Calculated properties

MgAl₂ZrO₆ (magnesium aluminum zirconium oxide) (I4̄2m, tetragonal), at 5 GPa; PBEsol; calculated VBM–CBM gap: 2.63 eV
Na2CO3 (C2/m), +1.5% biaxial strain in the (001) plane; PBEsol (remark: doubtful); harmonic average of the effective mass of holes over crystal directions: 3.266 m0
AlBN₂ (P3m1, trigonal); SevenNet-l3i5 (machine-learned potential); formation enthalpy: -0.94 eV atom⁻¹
YGa₅N₆ (yttrium gallium nitride) (P3̄m1, trigonal); WC; electron effective mass m*: 0.24 m0
Sc₂NbVAl₄Sb₄ (C222, orthorhombic); WC; average DOS within approximately ±0.4 eV of the Fermi level: 0.543 states/eV per atom
KBaCrO₃ (potassium barium chromium oxide) (Cmce, orthorhombic); PBE+U; formation enthalpy: -2.27 eV atom⁻¹
Sn₃Si₂GeO₁₂ (P1, triclinic); HSE06@PBE; calculated VBM–CBM gap: 4.22 eV
Pt₂NI (P4̄m2, tetragonal); PBEsol; formation enthalpy: 0.58 eV atom⁻¹